Calculated properties

## Al3InC3 [R-3m], random alloy
DFT-r2SCAN results
⟨d_NN(Al–C)⟩: 2.09 Å
⟨d_NN(In–C)⟩: 2.27 Å

## (TaxRu1−x)2O5 (x = 0.75) [C2/c], configurationally random alloy
DFT-r2SCAN results
⟨d_NN(Ta–O)⟩: 2.00 Å
⟨d_NN(Ru–O)⟩: 1.95 Å

## (LuxGd1−x)2O3 (x = 0.875) [Ia-3], configurationally random alloy
DFT-r2SCAN results
⟨d_NN(Lu–O)⟩: 2.24 Å
⟨d_NN(Gd–O)⟩: 2.30 Å

## SrMoxRu1−xO3 (x = 0.75) [P4/mmm], configurationally random alloy
r²SCAN+U results
⟨d_NN(Mo–O)⟩: 2.02 Å
⟨d_NN(Ru–O)⟩: 2.00 Å

## AlxIr1−xF3 (x = 0.5) [R-3c], configurationally random alloy
DFT-r2SCAN results
⟨d_NN(Al–F)⟩: 1.82 Å
⟨d_NN(Ir–F)⟩: 2.00 Å

## YMoxMn1−xB4 (x = 0.75) [Pbam], configurationally random alloy
DFT-r2SCAN results
mean nearest-neighbour Mo–Mo distance: 2.48 Å
⟨d_NN(Mo–Mn)⟩: 2.48 Å
⟨d_NN(Mo–B)⟩: 2.36 Å
⟨d_NN(Mn–B)⟩: 2.33 Å

## CdSe1−xOx (x = 0.068) [P63mc], configurationally random alloy
r²SCAN+rVV10 results
⟨d_NN(Cd–Se)⟩: 2.64 Å
⟨d_NN(Cd–O)⟩: 2.24 Å

## CaAl1.5Ga2.5O7 [C2/c], random alloy
DFT-r2SCAN results
⟨d_NN(Al–O)⟩: 1.77 Å
⟨d_NN(Ga–O)⟩: 1.84 Å

## BN1−xPx (x = 0.031) [F-43m], configurationally random alloy
DFT-r2SCAN results
⟨d_NN(B–N)⟩: 1.57 Å
⟨d_NN(B–P)⟩: 1.78 Å

## ZnxNi1−xO (x = 0.875) [P63mc], configurationally random alloy
DFT-r2SCAN results
⟨d_NN(Zn–O)⟩: 1.97 Å
⟨d_NN(Ni–O)⟩: 1.97 Å

## Hf0.733Ti0.267N [Fm-3m], random alloy
DFT-r2SCAN results
⟨d_NN(Hf–N)⟩: 2.24 Å
⟨d_NN(Ti–N)⟩: 2.22 Å

## CdxPb1−xSe (x = 0.944) [P63mc], configurationally random alloy
r²SCAN+rVV10 results
⟨d_NN(Cd–Se)⟩: 2.65 Å
⟨d_NN(Pb–Se)⟩: 2.91 Å